Simulation summary

α-cristobalite SiO<sub>2</sub>(101) surface with a single-silanol density of 4.9 nm⁻², reaction O-H* + SiMe3(NMe2) → O-SiMe2(NMe2)* + CH4 (first ligand exchange), slab model with a 1.63 nm² lateral cell by rev-vdW-DF2//r2SCAN+rVV10 (remark: not checked against measurements) => adsorption energy prior to reaction, negative for binding -0.92 eV, reaction energy with both reactants and products at infinite separation -1.75 eV, best-site reaction energy including product desorption, from separated reactants to separated products (best of the sites found) -1.95 eV, ΔE<sub>rxn</sub> from the separated reactants to the adsorbed products, prior to desorption -1.80 eV, energy of desorption of the gaseous product 0.05 eV
otherwise passivated Si(001)-(2×1):Cl surface, reaction AsH2C(CH3)3(g) → AsHC(CH3)3* + H* (dissociative adsorption) at the two atoms of one dimer (bare Si and bare Si), simulation box cross-sectional area: 2.36 nm2 by HSE06-D3(BJ)//r2SCAN+rVV10 (remark: not checked against measurements) => adsorption energy prior to reaction (negative values indicate binding) -2.03 eV, final-state energy referenced to the separated reactants -2.64 eV